We ran PBEsol on Co at the symmetric Σ11 (113)[11̄0] tilt GB in face-centered cubic Rh (number of solute atoms per unit GB area = 1.19 nm⁻²) (remark: the same calculation in r2SCAN missed its lab check) and found that its segregation energy from its most stable site in bulk Rh (negative if bound) (most stable site) is -0.09 eV.